rhombohedral Ba₂MgAu₆Si (barium magnesium gold silicide) (R3̄m, no. 166) by PBEsol -> incompressibility 70 GPa
ordered Cs₀.₈K₀.₂H, (112̄0) thin film, thickness: approx. 9 Å, indexing: ordered cell, substitution: Rb for outermost Cs by HSE06 -> conduction band minimum below the vacuum level 0.8 eV
Mg2Al2S3Te2 (P-3m1) by r2SCAN+D3(BJ) -> average volume per atom 24 Å^3/atom
PtAg8 (I4/mmm) by HSE06 -> density of electronic states g(E) within roughly 0.2 eV on either side of the Fermi level 0.211 states/eV per atom